Computed values

We ran SCAN on a 2D sheet of alpha-titanium nitride iodide (2-layer stack) and found that its ionization potential is 5.42 eV. We ran PET-OMat-S (machine-learned potential) on Ge1 Pd1 Pt1 Si1(100) surface (Pmn21) (film 5.3 angstroms in thickness) and found that its surface energy is 1.14 J/m².